formula, system, method, remark, result
transition state of silicon in-diffusion at the (110) surface of niobium, "Si coverage 1.6 nm⁻², path between the lowest-energy surface site and the lowest-energy site at 2.15–4.3 Å depth", rev-vdW-DF2, the saddle leads to a state with a displaced host atom, largest displacement of a host atom 1.30 Å; strain energy of the host lattice 5.08 eV
atomic C adsorbed on stepped Rh(211), "carbon coverage of 1.4 nm⁻², most stable position", rev-vdW-DF2, -, largest displacement of a host atom 0.17 Å; strain energy of the host lattice 0.34 eV
atomic F on the Al/Ni-terminated NiAl(110) surface, "the most weakly bound atom of an adsorbed layer of 5.7 F atoms/nm² (4 per cell), with the others left on the surface, most stable site", rev-vdW-DF2, -, "largest displacement of a host atom (in the cell, from all its F atoms together) 0.32 Å; strain energy of the host lattice (in the cell, from all its F atoms together) 1.00 eV"
TS for inward diffusion of N into the stepped Ru(10-15) surface, "N coverage 1.0 × 10¹⁴ cm⁻², lowest-energy adsorption site ↔ lowest-energy subsurface site no deeper than 2.15 Å", rev-vdW-DF2, -, largest displacement of a host atom 0.84 Å; strain energy of the host lattice 1.64 eV
interstitially dissolved S in the subsurface region of NiSi(010) terminated by Ni and Si, "axes b < a < c, 1.7 S atoms/nm², most stable site up to 2.15 Å deep", rev-vdW-DF2, "metastable, as a structure with a displaced host atom lies over 1 eV lower", largest displacement of a host atom 1.11 Å; strain energy of the host lattice 3.24 eV